Computed values

We ran r2SCAN meta-GGA on an O atom (bonded to 3 Ga; to 2 Ga without the defect; 3.56 Å from the defect) at interstitial H (charge -1; as a hydroxyl; nearest metals Ga at 2.4 Å, Ga at 2.4 Å, Ga at 2.8 Å, Ga at 3.0 Å and Ga at 3.3 Å) in amorphous Ga2O3 (remark: such values missed their lab check; a learned potential made the glass; metals trap two of the electrons, and in HSE06 such forms are almost never as stable as charge +1; includes a lasting rearrangement of the glass; the sign means little, as η is near 1) and found that its electric quadrupole coupling constant C_Q of the O-17 nucleus is 4.75 MHz and its quadrupolar asymmetry is 0.99. When the breaking of the Al-O bond in a cluster model of Al2O3, Al(OH)2(H2O)-OAl(OH)2(H2O), on reaction with OH⁻ in the aqueous phase (3 further explicit waters, etchant at 1 mol/L, hydrolysis) is calculated with ωB97M-V/C-PCM//B3LYP-D4 (remark: this method missed its lab check; the metal has fewer neighbors than in many solids, so may react far more easily than its film; the metal may hold too few waters; ωB97M-V's barriers on metals are below measured ones; forms with a further bridge, which can be much lower, were left out), the ΔG‡ at 25 °C (maximum rise in G from the reactants or any prior minimum) is 26.9 kJ/mol and the log10(k_Eyring/s⁻¹) per bond at 25 °C with 1 mol/L etchant is 8.1. We ran transition-state theory on HSE06-D3(BJ)//r²SCAN+rVV10 on the reaction [C2HN3]H* + RuO4 → [C2HN3]ORuO2(OH)* at a full inhibitor layer of 1,2,4-triazole (bound by triazole + NH2* → C2H2N3* + NH3; 3.4 per nm²) on non-crystalline Si3N4 with 4.3 surface NH2 and 4.3 surface NH per square nanometer (1.16 nm² cell, gas at 10 Pa) (remark: not checked against measurements; its edge-sharing tetrahedra may be unusually reactive; one patch of a glass that a learned potential made; the slab has a lower form; with estimated vibrations) and found that its activation energy for reaction out of the adsorbed state from the Arrhenius equation at 250 °C is 1.17 eV, its log10 k_fwd (k_fwd in s⁻¹, adsorbed reactant) at 250 °C is 0.4, its log10(k_−1/s⁻¹) for the reverse step at 250 °C is -16.7 and its log10 of the reaction probability per impingement at T = 250 °C is -9.9. When a free-standing (100) slab of polar orthorhombic (Pca21) HfO2 with 6 cation layers (polar axis c, with 2 HCl taken up on each face per 25 Å² cell) is calculated with r²SCAN+rVV10 (remark: not checked against measurements), the surface relaxation of the metal-layer spacing d_1,2 compared with the bulk crystal (first layer outermost, mean of both surfaces) is 0.9 %, the surface relaxation of the metal-layer spacing d_2,3 compared with the bulk crystal (first layer outermost, mean of both surfaces) is 0.3 % and the surface relaxation of the metal-layer spacing d_3,4 compared with the bulk crystal (first layer outermost, mean of both surfaces) is 0.2 %. We ran PBEsol + Landauer transport on the Σ55 (9-52)[11-2] symmetric tilt grain boundary in bcc Nb (remark: the same calculation in r2SCAN missed its lab check) and found that its areal resistance is 0.629 fΩ m², its mean electron reflection probability is 54.5 % and its conductance per area from the Landauer formula is 0.8675 ×10¹⁵ S/m². When interstitial F in zinc-blende SiGe (space group F-43m) (an ordered alloy, net spin 0 μB at charge +1 and 1 μB at charge 0) is calculated with HSE06 hybrid DFT (remark: the same atoms are lower as another defect; one charge is never the lowest (negative U); from an extrapolated curve; such values missed their lab check), the Franck–Condon shift d_FC in charge state 0, from the geometry of charge state +1 is 0.21 eV and the S (q = 0, from the q = +1 geometry) is 14. We ran rev-vdW-DF2//r²SCAN+rVV10 on CO2 precursor or reactant on a dried a-SiO2 film surface with strained, exposed Si and 1.4 free OH/nm² (coverage 0.69 per nm², intact) (remark: the same calculation in r2SCAN+rVV10 missed its lab check; one small patch, and a learned potential made the glass; the surface is metastable, as it has a lower form; at best metastable, as a reacted form is lower in r2SCAN+rVV10) and found that its E_ads (negative for stable adsorption) is -0.29 eV. We ran r²SCAN + Landauer transport on the Cu/O/Cu sandwich with fcc (001) leads and an O coverage of 3.5 atoms/nm² (listed from the bottom up, close-packed rows parallel) (remark: this method missed its lab check on sharp joins of pure metals; an idealized interface) and found that its areal resistance is 0.493 fΩ m², its mean electron reflection probability is 35.4 % and its conductance per area from the Landauer formula is 0.7182 ×10¹⁵ S/m². When the Zr(C5H5)2Cl2 crystal (molecular crystal, space group P-1, 4 formula units per primitive cell) is calculated with rev-vdW-DF2 (remark: this method missed its lab check on differences between like compounds; this functional's sublimation energies depend on the pseudopotentials), the static energy of sublimation ΔE_sub, phonons and molecular vibrations excluded is 114.4 kJ/mol, the ΔH_sub(298 K) is 109.2 kJ/mol, the rigid-molecule static sublimation energy (in-crystal molecular geometry) is 117.9 kJ/mol and the energy change upon gas-phase geometry optimization of a molecule extracted from the crystal is -3.5 kJ/mol. We ran transition-state theory on optB88-vdW//r²SCAN+rVV10 (no better than guessing on published processes) on the initial uptake of RuO4 after the inhibitor 2,2,6,6-tetramethyl-3,5-heptanedione (enol) (100 Pa; a layer with a one-molecule gap in each cell wherever it stays) on bare Ru(0001) as against amorphous SiO2 with 4.1 × 10¹⁴ OH/cm² (precursor at 10 Pa) (remark: r2SCAN+rVV10 missed its lab check on sticking probabilities; first steps on ideal surfaces, not a film's selectivity; one patch of a glass that a learned potential made; the limits are for a further step that takes 1 s or no time; the slab has a lower form; this approach missed its lab check on selectivity; uptake on Ru(0001) is rough; uptake on SiO2 is rough) and found that its lower limit of log10 of the uptake-rate ratio Ru(0001)/SiO2 at 150 °C is 10.1, its lower limit of log10 of the uptake-rate ratio Ru(0001)/SiO2 at 250 °C is 2.4, its lower limit of log10 of the uptake-rate ratio Ru(0001)/SiO2 at 350 °C is 2.6, its upper bound of log_10(r_Ru(0001)/r_SiO2), r = uptake rate, at 150 °C is 22.2, its upper bound of log_10(r_Ru(0001)/r_SiO2), r = uptake rate, at 250 °C is 5.1 and its upper bound of log_10(r_Ru(0001)/r_SiO2), r = uptake rate, at 350 °C is 6.9. When wurtzite GaN doped with 33.3% Y on the cation sites ((0001) film at -2% biaxial strain, one quasi-random Ga32Y16N48 cell, uniform polarization reversal through the layered hexagonal structure) is calculated with r²SCAN+rVV10, the P_s = ΔP/2 along the c axis is 116.9 μC cm⁻², the average anion displacement during polarization switching, measured against the cations is 1.294 angstrom and the path-averaged dynamical charge of the anion is -2.93 e. When Be on Ga's site in wurtzite GaN (space group P63mc) (charge -1, no free-carrier scattering, 1e20 defects/cm³, averaged over directions) is calculated with HSE06 (partly with r²SCAN force constants) + T-matrix and Boltzmann transport (remark: the same calculation in r2SCAN missed its lab check on dopants that give free carriers; the defect's scattering is probably a little low), the lattice thermal conductivity at 300 K with defect scattering from force-constant changes only is 173 W/(m·K). We ran transition-state theory on optB88-vdW//r²SCAN+rVV10 on H2 adsorbed on TiN(111), with a full layer of O in the places of the next N, and H on one O in three (0.93 nm² cell) (remark: not checked against measurements) and found that its Arrhenius activation energy E_a,des for desorption of the intact molecule, T = 250 °C is 0.01 eV, its log10 k_des (k_des in s⁻¹) for desorption of the intact molecule at 150 °C is 12.6, its log10 k_des (k_des in s⁻¹) for desorption of the intact molecule at 250 °C is 12.6, its log10 k_des (k_des in s⁻¹) for desorption of the intact molecule at 350 °C is 12.6 and its log10 k_des (k_des in s⁻¹) for desorption of the intact molecule at 450 °C is 12.6. When an inhibitor layer of ethanol (bound by EtOH → C2H5O* + H*) on clean (001) surface of C54-TiSi2 (1.57 nm² cell) is calculated with r²SCAN+rVV10 (remark: this method missed its lab check on layers' densities and losses; the slab has a lower form), the ΔE per molecule added, θ = 0 → 0.6 nm⁻² is -2.10 eV, the ΔE per molecule added, θ = 0.6 → 1.3 nm⁻² is -2.19 eV, the ΔE per molecule added, θ = 1.3 → 1.9 nm⁻² is -2.12 eV, the ΔE per molecule added, θ = 1.9 → 2.6 nm⁻² is -1.92 eV, the ΔE per molecule added, θ = 2.6 → 3.2 nm⁻² is -2.05 eV and the ΔE per molecule added, θ = 3.2 → 3.8 nm⁻² is -1.67 eV. When a Ga atom (bonded to 4 O at 1.80 to 1.89 Å) (the higher in coupling of 2 such) in amorphous InGaZnO4 (defect-free, quenched sample 7) is calculated with r²SCAN with semicore states (remark: such values missed their lab check; a learned potential made the glass; the sign means little, as η is near 1), the ⁷¹Ga C_Q is 13.7 MHz. We ran r²SCAN on PBEsol geometries on antisite mixing between the sublattices of Al3Pt2 (space group P-3m1) (long-range order parameter 0.75, where 1 is ordered and 0 random) and found that its density of states at the Fermi level is 0.22 states/(eV atom) and its E − E_perfect per atom is 0.212 eV per atom. When free-standing α-Al2O3 in the corundum structure (R-3c, (01-12) slab, thickness = 8 cation layers) (indexed on a 4.8 × 4.8 × 13.0 Å cell, with 1 NH3 taken up on each face per 24 Å² cell) is calculated with one-shot HSE06 on r²SCAN+rVV10 orbitals and geometries (remark: not checked against measurements; sensitive to the arrangement of H; the k-mesh can miss a band edge), the ionization energy averaged over both surfaces is 5.13 eV. When the aqueous equilibrium [MoO3(OH)]⁻ + C6H6O2 ⇌ [MoO2(C6H4O2)(OH)(H2O)]⁻ (ligand, in any protonation state: catecholate) is calculated with ωB97M-V/SMD//B3LYP-D4 with 12 explicit outer waters (remark: not checked against measurements, and ωB97M-V/SMD's mean absolute error on binding constants is 1.8 log units), the log_10 K (25 °C) is 0.1 and the ΔG°_rxn(25 °C) is -0.7 kJ/mol. We ran rev-vdW-DF2 on NH adsorbed on the mixed aluminum/nickel-terminated (110) face of NiAl already covered with 10.7 oxygen atoms per square nanometer (0.94 nm² cell) (remark: the surface itself rearranges; the layer rearranges into a higher form than its reference, and a lower one may exist) and found that its net charge of the adsorbed species by Bader analysis is -1.38 e, its work-function difference between the surface with and without the adsorbate is -0.44 eV and its highest harmonic wavenumber of the adsorbate is 3367 cm⁻¹. When the gas-phase abstraction Pt(MeCp)(CH3)3 + NH2 → Pt(cyclo[C(CH2)CHCHCHCH])(CH3)3 + NH3 is calculated with ωB97M-V//ωB97X-D3(BJ) (remark: this method missed its lab check on activation energies), the activation enthalpy ΔH‡ at 298 K for the doublet pathway from isolated reactants is 28.1 kJ/mol. We ran r²SCAN+rVV10//rev-vdW-DF2 on the reaction MoOCl4* → MoOCl3* + Cl* on Si-terminated tetragonal MoSi2(112) (remark: this method puts whole depositions too far uphill; the surface itself rearranges) and found that its ΔE_r (each adsorbed species calculated separately) is -1.49 eV. We ran r2SCAN meta-GGA on planar-constrained hexagonal h-GaN with 12.5% of the cations replaced by Sr and 12.5% by Ti (stress-free, one quasi-random Ga36Sr6Ti6N48 cell) (remark: not checked against measurements) and found that its relative energy with respect to the wurtzite phase is 359.4 meV per formula unit. We ran r2SCAN meta-GGA on a Zn atom (neighbours O at 1.87, 1.94 and 2.00 Å; nearest metal In at 2.96 Å; 2.36 Å from the defect) at an O vacancy holding one H (charge 0; as H on metal; the missing O was bonded to 3 In; nearest metals In at 1.7 Å, Zn at 2.4 Å, In at 2.5 Å, Zn at 2.5 Å and Zn at 3.2 Å) in indium zinc oxide (amorphous, 2 In per 1 Zn) (remark: a learned potential made the glass; the structure isn't a minimum in HSE06; it may ionize in a larger cell; this form is never the stable one in HSE06) and found that its s-projected atomic spin population (PAW sphere) is -0.003 electrons, its l = 1 projected spin population in the atom's PAW augmentation sphere is 0.009 electrons and its d contribution to the atomic spin moment inside the PAW sphere is 0.018 electrons. We ran r²SCAN molecular dynamics on the Si knock-on in silicon carbide (space group P63mc) (4H polytype, on one of the polytype's inequivalent sites, bonded to 4 C, 192-atom cell at 0 K, kicked about 3° off the line of one of its bonds, towards that neighbour, 3° from pointing at a bonded neighbour, 109° from the c axis, on a line that passes 0.1 Å from the C atom 1.9 Å ahead, one trajectory after a recoil of 22.6 eV) and found that its PKA kinetic energy at t = 3.61 fs is 18.54 eV, its PKA kinetic energy at t = 5.44 fs is 12.47 eV, its PKA kinetic energy at t = 7.38 fs is 5.92 eV, its PKA kinetic energy at t = 11 fs is 1.32 eV, its PKA kinetic energy at t = 16.68 fs is 0.24 eV and its PKA kinetic energy at t = 24.84 fs is 0.04 eV.